First-principles data

* reaction of Hf(NH2)3Cl with NH3 to form Hf(NH2)4 and HCl in the gas phase: ωB97X-D3(BJ) interatomic distance R(Hf-N) of the newly created bond in the first product 2.05 angstrom, MBO of the newly formed Hf–N bond in product 1 1.09, Hirshfeld charge q(Hf) in the first product 0.78 e, H–Cl internuclear separation for the new bond in the second-listed product 1.28 angstrom, second-product Mayer bond order for the newly created H–Cl bond 0.99
* gas-phase ligand exchange Hf(N(CH3)2)3Cp + Si2H6 → HfH(N(CH3)2)2Cp + CH3N(CH3)SiH2SiH3: ωB97X-D3(BJ) r(Hf–N) of the reacting bond in the first reactant 2.05 angstrom, Mayer bond order of the reacting Hf-N bond in the first reactant 1.04, Hirshfeld partial charge on the Hf atom of the first reactant 0.63 e, length of the silicon–hydrogen bond that reacts in the second reactant 1.49 angstrom, Mayer bond index for the Si-H bond that reacts in the second reactant 0.95, Si Hirshfeld charge (reaction site, second reactant) 0.2 e